Computed values

Compound  Space group  Method  Magnitude of the Au quadrupole coupling constant [MHz]  Maximum gold nuclear quadrupole resonance (NQR) frequency [MHz]
AuCuSe3S  P21/m, No. 11  r²SCAN  298  149